{"formula": "ordered W0.5Mo0.5S2", "sg": "No. 187", "xc": "SCAN", "remark": "doubtful: it includes the strain energy of another functional's geometry", "formation energy [eV per atom]": -0.9}
{"formula": "Ag2P2S3Te3", "sg": "Cm", "xc": "PBE+D3(BJ)", "remark": "doubtful: it includes the strain energy of another functional's geometry", "formation energy [eV per atom]": -0.1}
{"formula": "MgNiF4", "sg": "No. 65", "xc": "DFT (PBE)", "remark": "doubtful: it includes the strain energy of another functional's geometry", "formation energy [eV per atom]": -2.6}
{"formula": "ordered AlTe0.5Se0.5", "sg": "No. 160", "xc": "PBE+D3(BJ)", "formation energy [eV per atom]": -0.4}
{"formula": "PrCrO3", "sg": "Pm-3m", "xc": "DFT (PBEsol)", "formation energy [eV per atom]": -2.7}
{"formula": "In2TiAlSbAs3", "sg": "No. 8", "xc": "DFT (PBEsol)", "formation energy [eV per atom]": -0.1}
{"formula": "ZrAl8", "sg": "I4/mmm", "xc": "PET-OMat-S (machine-learned potential)", "formation energy [eV per atom]": -0.1}
{"formula": "GeWO5", "sg": "No. 107", "xc": "DFT (r2SCAN)", "remark": "doubtful: it includes the strain energy of another functional's geometry", "formation energy [eV per atom]": -1.9}
{"formula": "cubic perovskite CsCuCl3", "xc": "PET-OMat-S (machine-learned potential)", "formation energy [eV per atom]": -1.3}
{"formula": "Fe2Pt2Ni", "sg": "No. 107", "xc": "vdW-DF-cx", "remark": "doubtful: it includes the strain energy of another functional's geometry", "formation energy [eV per atom]": -0.1}
{"formula": "SnMoS4", "sg": "P-6m2", "xc": "optB88-vdW", "formation energy [eV per atom]": -0.5}
{"formula": "spinel CuCr2S4", "xc": "DFT (PBE)", "formation energy [eV per atom]": -0.6}
{"formula": "ordered Ga0.5In0.5YN2", "sg": "No. 123", "xc": "PET-MAD-S 1.6 (machine-learned potential)", "formation energy [eV per atom]": -0.9}
{"formula": "Ca2HfSnO6", "sg": "No. 123", "xc": "SevenNet-0+D3(BJ) (machine-learned potential)", "formation energy [eV per atom]": -2.8}
{"formula": "Ta2Ga3", "sg": "No. 83", "xc": "DFT (PBEsol)", "formation energy [eV per atom]": -0.2}
{"formula": "Ca2AgGe", "sg": "No. 123", "xc": "DFT (PBE)", "formation energy [eV per atom]": -0.5}
{"formula": "GeGaSbSe4", "sg": "No. 119", "xc": "PET-OMat-S (machine-learned potential)", "formation energy [eV per atom]": -0.2}
{"formula": "KSnO3", "sg": "P4mm", "xc": "MS2", "remark": "doubtful: it includes the strain energy of another functional's geometry", "formation energy [eV per atom]": -1.2}
{"formula": "CuCd2ZnO4", "sg": "No. 156", "xc": "MACE-MPA-0 (machine-learned potential)", "formation energy [eV per atom]": -1.0}
{"formula": "Hf7NbN8", "sg": "No. 12", "xc": "SevenNet-l3i5 (machine-learned potential)", "formation energy [eV per atom]": -1.7}
{"formula": "La2YScO6", "sg": "No. 156", "xc": "SCAN", "formation energy [eV per atom]": -3.8}
{"formula": "TaN", "sg": "No. 187", "xc": "DFT (r2SCAN)", "formation energy [eV per atom]": -1.3, "experiment": "TaN (phase not stated): formation enthalpy -252 kJ/mol (298 K)"}
{"formula": "YLiH2F2", "sg": "No. 160", "xc": "optB88-vdW", "formation energy [eV per atom]": -2.2}
{"formula": "ZrSiC2", "sg": "No. 156", "case": "ordering with P3m1 symmetry, 12% of pairs unlike", "xc": "DFT (PBE)", "formation energy [eV per atom]": -0.1}
{"formula": "Ba2InSbO6", "sg": "No. 148", "xc": "DFT (PBEsol)", "formation energy [eV per atom]": -2.2}
{"formula": "ordered Si0.5Ge0.5O2", "sg": "No. 216", "xc": "MS2", "remark": "doubtful: it includes the strain energy of another functional's geometry", "formation energy [eV per atom]": -2.2}
{"formula": "Ir4GeSi3", "sg": "R3", "xc": "DFT (LDA)", "formation energy [eV per atom]": -0.5}
{"formula": "Cs2AgYBr6", "sg": "No. 123", "xc": "DFT (PBE)", "remark": "doubtful: it includes the strain energy of another functional's geometry", "formation energy [eV per atom]": -1.6}
{"formula": "LiBe2SnGe", "sg": "No. 129", "xc": "PET-OMAD-S (machine-learned potential)", "formation energy [eV per atom]": 0.1}
{"formula": "heazlewoodite (Ni3S2)", "xc": "PET-OMat-S (machine-learned potential)", "formation energy [eV per atom]": -0.4, "experiment": "formation enthalpy -47.7 kcal/mol (298 K)"}
{"formula": "TiSiC2", "sg": "No. 156", "xc": "SevenNet-l3i5 (machine-learned potential)", "formation energy [eV per atom]": -0.2}
{"formula": "W2S3Se", "sg": "P3m1", "xc": "DFT (PBE)", "remark": "doubtful: it includes the strain energy of another functional's geometry", "formation energy [eV per atom]": -0.8}